## MgV₂O₆ (C2/m), v_O⁰ defect (3-fold site), 27-atom cell, from the pure elements
DFT-PBEsol results
remark: doubtful: it includes the strain energy of another functional's geometry
defect formation energy: 4.69 eV